DFT results

According to r²SCAN, cubic lanthanum ferrite [Pm-3m] has a magnetization M of 0.85 μ_B/atom. Measurements on LaFeO3 (orthorhombic perovskite, Pnma) find a saturation moment per atom of 0.0088 μB (single crystal, in a saturating field, weak ferromagnetic moment of canted antiferromagnet, bulk).